With r²SCAN, we obtain for AgAlSe2 [P-4m2] (+3% biaxial strain in the (001) plane, other dimensions held) a strong optical absorption onset E_onset at 10 μm⁻¹ of 3.015 eV, an optical reflectance for 589 nm light of 21.25 %, a refractive index at a wavelength of 589 nm of 2.695, an optical constant k at λ = 589 nm of 0.189, a refractive index at a wavelength of 193 nm of 2.214 and an optical constant k at λ = 193 nm of 1.757. Experiment gives unstrained AgAlSe2 (chalcopyrite, I-42d) a refractive index of 2.47.
Calculations on Cs4BiPO5 [Cm] with HSE06 yield a strong optical absorption onset E_onset at 10 μm⁻¹ of 2.807 eV, an optical reflectance for 589 nm light of 11.31 %, a refractive index at a wavelength of 589 nm of 2.013, an optical constant k at λ = 589 nm of 0.000, a refractive index at a wavelength of 193 nm of 2.039 and an optical constant k at λ = 193 nm of 0.506.
With SCAN, we obtain for BaTiAs2O8 [C2/m] a strong optical absorption onset E_onset at 10 μm⁻¹ of 3.945 eV, an optical reflectance for 589 nm light of 10.78 %, a refractive index at a wavelength of 589 nm of 1.977, an optical constant k at λ = 589 nm of 0.000, a refractive index at a wavelength of 193 nm of 2.171 and an optical constant k at λ = 193 nm of 0.737.
With HSE06, we obtain for GaSbO4 [P2/c] a strong optical absorption onset E_onset at 10 μm⁻¹ of 5.105 eV, an optical reflectance for 589 nm light of 10.43 %, a refractive index at a wavelength of 589 nm of 1.954, an optical constant k at λ = 589 nm of 0.000, a refractive index at a wavelength of 193 nm of 2.186 and an optical constant k at λ = 193 nm of 0.390.
Calculations on 2H-YCuO2 [P63/mmc] (-1.5% (0001) biaxial strain) with r²SCAN yield a strong optical absorption onset E_onset at 10 μm⁻¹ of 3.174 eV, an optical reflectance for 589 nm light of 15.81 %, a refractive index at a wavelength of 589 nm of 2.320, an optical constant k at λ = 589 nm of 0.000, a refractive index at a wavelength of 193 nm of 2.129 and an optical constant k at λ = 193 nm of 0.814.
Calculations on K2CaPbBr6 [Fm-3m] with PBEsol yield a strong optical absorption onset E_onset at 10 μm⁻¹ of 3.887 eV, an optical reflectance for 589 nm light of 11.58 %, a refractive index at a wavelength of 589 nm of 2.032, an optical constant k at λ = 589 nm of 0.000, a refractive index at a wavelength of 193 nm of 1.410 and an optical constant k at λ = 193 nm of 1.052.
Calculations on cubic SnTe with r²SCAN yield a strong optical absorption onset E_onset at 10 μm⁻¹ of 0.731 eV, an optical reflectance for 589 nm light of 72.34 %, a refractive index at a wavelength of 589 nm of 2.937, an optical constant k at λ = 589 nm of 5.194, a refractive index at a wavelength of 193 nm of 1.577 and an optical constant k at λ = 193 nm of 1.671. When it is measured, the refractive index is 6.5.
Calculations on SnGe2SiS8 [P-4] (cell parameters taken from SnGe2SiSe8) with r²SCAN yield a strong optical absorption onset E_onset at 10 μm⁻¹ of 2.898 eV, an optical reflectance for 589 nm light of 18.83 %, a refractive index at a wavelength of 589 nm of 2.533, an optical constant k at λ = 589 nm of 0.000, a refractive index at a wavelength of 193 nm of 2.283 and an optical constant k at λ = 193 nm of 1.437.
Calculations on Pb3MoO6 [C2/m] with MS2 yield a strong optical absorption onset E_onset at 10 μm⁻¹ of 1.979 eV, an optical reflectance for 589 nm light of 34.72 %, a refractive index at a wavelength of 589 nm of 3.743, an optical constant k at λ = 589 nm of 0.663, a refractive index at a wavelength of 193 nm of 2.001 and an optical constant k at λ = 193 nm of 1.390.
Calculations on BaMg3Ge8O20 [Pm] with r²SCAN yield a strong optical absorption onset E_onset at 10 μm⁻¹ of 4.818 eV, an optical reflectance for 589 nm light of 10.29 %, a refractive index at a wavelength of 589 nm of 1.945, an optical constant k at λ = 589 nm of 0.000, a refractive index at a wavelength of 193 nm of 2.180 and an optical constant k at λ = 193 nm of 0.382.
With OFR2, we obtain for cubic SrTiO3 [Pm-3m] (+4.5% [001]/[110] shear strain) a strong optical absorption onset E_onset at 10 μm⁻¹ of 2.728 eV, an optical reflectance for 589 nm light of 22.19 %, a refractive index at a wavelength of 589 nm of 2.781, an optical constant k at λ = 589 nm of 0.008, a refractive index at a wavelength of 193 nm of 1.839 and an optical constant k at λ = 193 nm of 0.739. Experiment gives unstrained SrTiO3 (Pm-3m) a refractive index of 2.4028 (at 600 nm).
Calculations on SrHfPb2O6 [F-43m] (cell parameters taken from CaHfPb2O6) with HSE06 yield a strong optical absorption onset E_onset at 10 μm⁻¹ of 5.012 eV, an optical reflectance for 589 nm light of 13.46 %, a refractive index at a wavelength of 589 nm of 2.159, an optical constant k at λ = 589 nm of 0.000, a refractive index at a wavelength of 193 nm of 2.103 and an optical constant k at λ = 193 nm of 1.261.
With HSE06, we obtain for Zr2Pd2InP [I-42d] ((100)-plane biaxial strain: +2.25%, cell clamped out of plane) a strong optical absorption onset E_onset at 10 μm⁻¹ of 1.368 eV, an optical reflectance for 589 nm light of 50.65 %, a refractive index at a wavelength of 589 nm of 4.854, an optical constant k at λ = 589 nm of 2.252, a refractive index at a wavelength of 193 nm of 1.905 and an optical constant k at λ = 193 nm of 2.476.
Calculations on SbSeBr [P3m1] with r²SCAN yield a strong optical absorption onset E_onset at 10 μm⁻¹ of 2.072 eV, an optical reflectance for 589 nm light of 34.77 %, a refractive index at a wavelength of 589 nm of 3.806, an optical constant k at λ = 589 nm of 0.491, a refractive index at a wavelength of 193 nm of 0.894 and an optical constant k at λ = 193 nm of 1.821.
Calculations on GeF4 [I-43m] (under an applied pressure of 3 GPa) with r2SCAN+D3(BJ) yield a strong optical absorption onset E_onset at 10 μm⁻¹ of 6.503 eV, an optical reflectance for 589 nm light of 3.462 %, a refractive index at a wavelength of 589 nm of 1.457, an optical constant k at λ = 589 nm of 0.000, a refractive index at a wavelength of 193 nm of 1.740 and an optical constant k at λ = 193 nm of 0.122.
Calculations on Ag2HgSiS4 [Pmn21] (-3% biaxial strain in the (001) plane) with PBE0 yield a strong optical absorption onset E_onset at 10 μm⁻¹ of 3.591 eV, an optical reflectance for 589 nm light of 18.43 %, a refractive index at a wavelength of 589 nm of 2.505, an optical constant k at λ = 589 nm of 0.000, a refractive index at a wavelength of 193 nm of 2.677 and an optical constant k at λ = 193 nm of 1.335.
Calculations on Al2B6N5P3 [P3m1] (+1% [1-100] uniaxial strain) with HSE06 yield a strong optical absorption onset E_onset at 10 μm⁻¹ of 4.339 eV, an optical reflectance for 589 nm light of 19.41 %, a refractive index at a wavelength of 589 nm of 2.575, an optical constant k at λ = 589 nm of 0.016, a refractive index at a wavelength of 193 nm of 3.264 and an optical constant k at λ = 193 nm of 0.996.
Calculations on InSnO3 [P-31m] (-2.4% (0001) biaxial strain) with PBEsol yield a strong optical absorption onset E_onset at 10 μm⁻¹ of 2.734 eV, an optical reflectance for 589 nm light of 16.74 %, a refractive index at a wavelength of 589 nm of 2.353, an optical constant k at λ = 589 nm of 0.250, a refractive index at a wavelength of 193 nm of 1.759 and an optical constant k at λ = 193 nm of 0.783.
With rev-vdW-DF2, we obtain for Mg2Ge5ZnO8 [P4mm] (under an applied pressure of 0.5 GPa) a strong optical absorption onset E_onset at 10 μm⁻¹ of 2.752 eV, an optical reflectance for 589 nm light of 22.77 %, a refractive index at a wavelength of 589 nm of 2.805, an optical constant k at λ = 589 nm of 0.224, a refractive index at a wavelength of 193 nm of 1.922 and an optical constant k at λ = 193 nm of 1.453.
With r²SCAN, we obtain for ZnTa2O6 [P42/mnm] (+1.5% biaxial strain in the (100) plane) a strong optical absorption onset E_onset at 10 μm⁻¹ of 3.911 eV, an optical reflectance for 589 nm light of 16.66 %, a refractive index at a wavelength of 589 nm of 2.379, an optical constant k at λ = 589 nm of 0.000 and a refractive index at a wavelength of 193 nm of 1.820.
With DD-r2SCANH, we obtain for beta-SrGeP2O8 (-1.2% (001) biaxial strain) a strong optical absorption onset E_onset at 10 μm⁻¹ of 9.912 eV, an optical reflectance for 589 nm light of 4.924 %, a refractive index at a wavelength of 589 nm of 1.570, an optical constant k at λ = 589 nm of 0.000, a refractive index at a wavelength of 193 nm of 1.651 and an optical constant k at λ = 193 nm of 0.000.
Calculations on BeHg3S4 [P-43m] (at 2 GPa) with r²SCAN yield a strong optical absorption onset E_onset at 10 μm⁻¹ of 2.408 eV, an optical reflectance for 589 nm light of 26.07 %, a refractive index at a wavelength of 589 nm of 3.046, an optical constant k at λ = 589 nm of 0.334, a refractive index at a wavelength of 193 nm of 2.323 and an optical constant k at λ = 193 nm of 1.549.
With PBEsol, we obtain for ScTlSe2O8 [P-3m1] a strong optical absorption onset E_onset at 10 μm⁻¹ of 4.210 eV, an optical reflectance for 589 nm light of 10.73 %, a refractive index at a wavelength of 589 nm of 1.974, an optical constant k at λ = 589 nm of 0.000, a refractive index at a wavelength of 193 nm of 2.406 and an optical constant k at λ = 193 nm of 0.954.
Calculations on monoclinic Ba2BiTaO6 with PBEsol yield a strong optical absorption onset E_onset at 10 μm⁻¹ of 3.180 eV, an optical reflectance for 589 nm light of 19.90 %, a refractive index at a wavelength of 589 nm of 2.611, an optical constant k at λ = 589 nm of 0.000, a refractive index at a wavelength of 193 nm of 1.788 and an optical constant k at λ = 193 nm of 1.332.